DFT results

VNbO4 in I-4m2, +1% biaxial strain in the (100) plane, other dimensions held by PBEsol -> N(E) within ~0.2 eV of E_F 0.583 states/eV per atom, spin polarization near E_F 89.90 %, maximum atom-resolved spin moment 1.670 μB, E_strained − E_unstrained 2.341 meV/atom, ⟨σ_∥⟩ (tension positive) 3.632 GPa